Q: What does r2SCAN+U, of the electrons alone, at long wavelengths give for Rh2WO6 in P42/mnm?
A: The optical birefringence is 0.196 and the RI is 3.234.

Q: What does r²SCAN give for AgSi2P3 in Cmc21?
A: The formation energy per atom is 0.09 eV/atom.

Task: estimate the r²SCAN result for MgHf2N3 in Pnma.
Answer: photon-energy span of the optically clear window above the lowest-lying plasmon mode 1.02 eV, hyperbolic bandwidth 0.00 eV, CIELAB chroma C*ab 47, CIELAB lightness 61, a* value 21 and b* 41

Task: estimate the r²SCAN result for HfAl3 in I4/mmm.
Answer: formation energy per atom -0.43 eV/atom